First-principles data

We ran r2SCAN ΔSCF on r2SCAN+rVV10 geometries on a surface Rh atom (bonded to 9 Rh, and to Ta of the adsorbate; 0.1 Å below the adsorbate-free surface's top heavy atom) beside intact adsorbed TaCl5 on clean Rh(111) (coverage 1.01 per nm²) (remark: its lab check passed, but had no case like this) and found that its core-level Rh 3d5/2 binding energy (from the Fermi level, calibrated to one measured line) is 307.01 eV, its core-level Rh 3d5/2 binding-energy shift (relative to the substrate's own line) is -0.21 eV, its initial-state part of the Rh 3d5/2 shift (relative to the substrate's own line) is -0.48 eV and its final-state (screening) part of the Rh 3d5/2 shift (relative to the substrate's own line) is 0.27 eV.